Calculated properties

two-atom system of uncharged Ga and Cs in free space, lowest electronic state found, positive if the Cs end is positive
functional: scalar-relativistic r2SCAN
dipole moment (1.3 Å apart): 5.35 D
dipole moment (1.4 Å apart): 5.68 D
dipole moment (1.5 Å apart): 5.94 D
dipole moment (1.6 Å apart): 6.14 D
dipole moment (1.8 Å apart): 6.37 D
dipole moment (2 Å apart): 6.50 D

gaseous In(C5Me5), name: (pentamethylcyclopentadienyl)indium
functional: ωB97M-V without VV10//ωB97X-D3(BJ)
dipole moment: 0.25 D

gaseous AlH(SiH3), name: hydrido(silyl)aluminium
functional: ωB97M-V without VV10//ωB97X-D3(BJ)
dipole moment: 0.74 D

gaseous NiH(OH)(CO)3
functional: ωB97X-D3(BJ)
dipole moment: 2.52 D

gaseous Ga(CH2SiMe3)Cl2
functional: PBE0-D3(BJ)
dipole moment: 3.52 D
HOMO energy: -8.29 eV
calculated HOMO-LUMO gap: 7.17 eV
zero-point energy: 368.4 kJ/mol
standard entropy at 298 K: 503 J/(mol K)
harmonic wavenumber of the strongest infrared band: 868 cm-1

gaseous CuO2, name: copper dioxide
functional: ωB97M-V without VV10//ωB97X-D3(BJ)
remark: a ground state's spin is unsure
dipole moment: 0.01 D

gaseous Ga2(C8H15N2)2(Me)4 (C8H15N2 has SMILES CC(C)(C)N=C1CCC[N-]1), from the crystal with space group P21/c, 4 formula units per primitive cell, hypothetical packing copied from the Al analogue
functional: rev-vdW-DF2
dipole moment: 3.46 D
mean Ga-N bond length: 2.022 Å
mean Ga-C bond length: 1.991 Å

gaseous ScMe2(OH), name: hydroxodimethylscandium
functional: ωB97M-V without VV10//ωB97X-D3(BJ)
dipole moment: 1.56 D